Calculated properties

Task: estimate the r2SCAN+rVV10 result for Tl3Cr2USe6 [C2/m].
Answer: Cr–Se nearest-neighbor distance 2.59 Å, U–Se nearest-neighbor distance 2.82 Å and Tl–Se nearest-neighbor distance 3.20 Å

Task: estimate the r2SCAN+rVV10 shifted to the HSE06 gap result for C13H19N5O3 [P-1].
Answer: refractive index at 589 nm at 21° to the c axis 1.50, refractive index at 589 nm for light polarized at 47° to a 1.76 and refractive index at 589 nm for light polarized at 27° to b 1.78